Calculations on carbon diselenide (CSe2) (No. 205) with r²SCAN+rVV10 yield a structural energy difference relative to the Pnma form of 3.30 meV atom⁻¹.